With B2GP-PLYP-D3(BJ)//ωB97X-D3(BJ), we obtain for the B(SH) + SH dissociation channel of the isolated B(SH)₂ molecule (remark: not checked against measurements) a bond dissociation energy at 0 K of 3.51 eV. Calculations on the reaction CH₂Br(g) → CHBr(g) + H(g) with PBE0-D3(BJ)//ωB97X-D3(BJ) (remark: not checked against measurements; a ground state's spin is unsure) yield a bond dissociation energy at 0 K of 4.51 eV. Calculations on the gas-phase dissociation Te(SiH3)2 → Te(SiH3) + SiH3 with B2GP-PLYP-D3(BJ)//ωB97X-D3(BJ) (remark: not checked against measurements) yield a bond dissociation energy at 0 K of 2.69 eV. Calculations on the gas-phase dissociation THF → C4H7O (SMILES [CH]1CCCO1) + H (parent molecule: tetrahydrofuran) with B2GP-PLYP-D3(BJ)//ωB97X-D3(BJ) (remark: not checked against measurements) yield a bond dissociation energy at 0 K of 3.84 eV. Calculations on the reaction RhFCl(g) → RhF(g) + Cl(g) with B2GP-PLYP-D3(BJ)//ωB97X-D3(BJ) (remark: not checked against measurements) yield a bond dissociation energy at 0 K of 3.47 eV. With CCSD(T)//ωB97X-D3(BJ), we obtain for the gas-phase dissociation CBr2I2 → CBr2I + I (remark: not checked against measurements) a bond dissociation energy at 0 K of 1.62 eV. With B2GP-PLYP-D3(BJ)//ωB97X-D3(BJ), we obtain for the gas-phase dissociation LaHEt2 → LaHEt + C2H5 (remark: not checked against measurements) a bond dissociation energy at 0 K of 2.66 eV. Calculations on the gas-phase dissociation SiCl2(NEtMe) → SiCl2 + NEtMe with CCSD(T)//ωB97X-D3(BJ) (remark: not checked against measurements) yield a bond dissociation energy at 0 K of 2.28 eV. With ωB97M-V//ωB97X-D3(BJ), we obtain for the reaction InH(OH₂)(g) → In(OH₂)(g) + H(g) (remark: not checked against measurements) a bond dissociation energy at 0 K of 2.63 eV. With r²SCAN-D4//ωB97X-D3(BJ), we obtain for the gas-phase dissociation InMe(NMe2) → In(NMe2) + CH3 (remark: not checked against measurements) a bond dissociation energy at 0 K of 0.75 eV. Calculations on the gas-phase dissociation Mo(O)Me → MoMe + O with ωB97M-V//ωB97X-D3(BJ) (remark: not checked against measurements) yield a bond dissociation energy at 0 K of 5.98 eV. With CCSD(T)//ωB97X-D3(BJ), we obtain for the gas-phase dissociation P2 → P + P (parent molecule: diphosphorus) (remark: not checked against measurements) a bond dissociation energy at 0 K of 4.83 eV. With ωB97M-V//ωB97X-D3(BJ), we obtain for Se–SiH₃ bond cleavage in gas-phase Se(SiH₃) (remark: not checked against measurements) a bond dissociation energy at 0 K of 3.19 eV. Calculations on the gas-phase dissociation ZrMe → Zr + CH3 with ωB97M-V//ωB97X-D3(BJ) (remark: not checked against measurements; a ground state's spin is unsure; an atom's spin-orbit lowering may be too small) yield a bond dissociation energy at 0 K of 2.60 eV. With r²SCAN-D4//ωB97X-D3(BJ), we obtain for the gas-phase dissociation AlMe(O2CH) → AlMe + O2CH (remark: not checked against measurements) a bond dissociation energy at 0 K of 4.24 eV. Calculations on the reaction InF(NH₂)₂(g) → In(NH₂)₂(g) + F(g) with B2GP-PLYP-D3(BJ)//ωB97X-D3(BJ) (remark: not checked against measurements) yield a bond dissociation energy at 0 K of 4.85 eV. With CCSD(T)//ωB97X-D3(BJ), we obtain for the reaction SiH₂FI(g) → SiH₂I(g) + F(g) (remark: not checked against measurements) a bond dissociation energy at 0 K of 6.43 eV. Calculations on the gas-phase dissociation TeHEt → TeEt + H with r²SCAN-D4//ωB97X-D3(BJ) (remark: not checked against measurements) yield a bond dissociation energy at 0 K of 2.67 eV. With CCSD(T)//ωB97X-D3(BJ), we obtain for the gas-phase dissociation SiHMe3 → SiMe3 + H (remark: not checked against measurements) a bond dissociation energy at 0 K of 4.01 eV. Calculations on the gas-phase dissociation PCl2(NEt2) → PCl2 + NEt2 with r²SCAN-D4//ωB97X-D3(BJ) (remark: not checked against measurements) yield a bond dissociation energy at 0 K of 2.76 eV. Calculations on the gas-phase dissociation Ru(Me-amd)(CO) → Ru(Me-amd) + CO (Me-amd: N,N'-dimethylacetamidinato) with B2GP-PLYP-D3(BJ)//ωB97X-D3(BJ) (remark: not checked against measurements; a ground state's spin is unsure) yield a bond dissociation energy at 0 K of 2.83 eV. With r²SCAN-D4//ωB97X-D3(BJ), we obtain for the gas-phase dissociation TeOCl → TeCl + O (remark: not checked against measurements) a bond dissociation energy at 0 K of 3.86 eV. With CCSD(T)//ωB97X-D3(BJ), we obtain for the gas-phase dissociation pyrrolidine → C4H8N (SMILES [CH]1CCCN1) + H (remark: not checked against measurements) a bond dissociation energy at 0 K of 3.84 eV. With ωB97M-V//ωB97X-D3(BJ), we obtain for the gas-phase dissociation AlH2(OH) → AlH(OH) + H (remark: not checked against measurements) a bond dissociation energy at 0 K of 3.64 eV. With B2GP-PLYP-D3(BJ)//ωB97X-D3(BJ), we obtain for the gas-phase dissociation CoF2(OH) → CoF2 + OH (remark: not checked against measurements) a bond dissociation energy at 0 K of 1.89 eV. With ωB97M-V//ωB97X-D3(BJ), we obtain for the FeCl₂(CO)₂ + CO dissociation channel of the isolated FeCl₂(CO)₃ molecule (remark: not checked against measurements; a ground state's spin is unsure) a bond dissociation energy at 0 K of 0.17 eV. With B2GP-PLYP-D3(BJ)//ωB97X-D3(BJ), we obtain for the gas-phase dissociation InH(OiPr) → In(OiPr) + H (remark: not checked against measurements) a bond dissociation energy at 0 K of 0.73 eV. With PBE0-D3(BJ)//ωB97X-D3(BJ), we obtain for Sn–NH₂ bond cleavage in gas-phase Sn(NH₂) (remark: not checked against measurements; an atom's spin-orbit lowering may be too small) a bond dissociation energy at 0 K of 2.97 eV. Calculations on the reaction BiOCl(g) → BiCl(g) + O(g) with CCSD(T)//ωB97X-D3(BJ) (remark: not checked against measurements) yield a bond dissociation energy at 0 K of 3.51 eV. Calculations on the gas-phase dissociation LuH → Lu + H with B2GP-PLYP-D3(BJ)//ωB97X-D3(BJ) (remark: not checked against measurements; includes a large, rough spin-orbit shift; an atom's spin-orbit lowering may be too small) yield a bond dissociation energy at 0 K of 3.07 eV. Calculations on the gas-phase dissociation SnH2Et → SnH2 + C2H5 with CCSD(T)//ωB97X-D3(BJ) (remark: not checked against measurements) yield a bond dissociation energy at 0 K of 1.55 eV. Calculations on the gas-phase dissociation InBrI → InBr + I with r²SCAN-D4//ωB97X-D3(BJ) (remark: not checked against measurements) yield a bond dissociation energy at 0 K of 1.09 eV.